DFT results

Task: estimate the r2SCAN+rVV10 result for a free-standing (100) film of 4 cation layers cut from polar orthorhombic (Pca21) ZrO2 (polar axis c, with 2 × (O replaced by 2 F) on each face per 26 Å² cell) (remark: not checked against measurements).
Answer: fraction of the bulk polar displacement present at the slab centre, along the bulk polar direction 102 %, mid-film cation–anion polar displacement (in-plane magnitude) 0.295 Å and mid-film cation–anion polar displacement (out-of-plane magnitude) 0.000 Å